First-principles data

Task: estimate the r2SCAN on HSE06 geometries result for Y_Hf-H_i in monoclinic hafnia (space group P21/c) (charge -1, spin 1/2, about C1 symmetry, nucleus: Hf with 7 O at 2.05 to 2.24 Å, 3.54 Å from the atom with the most spin) (remark: hardly checked against measurements for such a metal; this charge is never the stable one; the orbital term is left out, and may be large; the isotropic part lacks core polarization).
Answer: isotropic hyperfine coupling constant of ¹⁷⁷Hf 11.2 MHz and ¹⁷⁷Hf dipolar HFC A_dip (A∥ = A_iso + 2A_dip) -0.38 MHz